Formula; Method; Mo-Cl distance in the transition state (breaking bond) [Å]; Cl-Zn distance in the transition state (forming bond) [Å]; Magnitude of the transition state's imaginary frequency (rigid slab) [cm-1]; Net Bader charge on the adsorbate in the transition state [e]; Zero-point correction to the forward barrier [eV]
reaction Mo((CH3)3CN)2Cl2* + Zn* → Mo((CH3)3CN)2Cl* + ZnCl* on Mo(110); rev-vdW-DF2; 3.91; 2.76; 75; -1.81; -0.02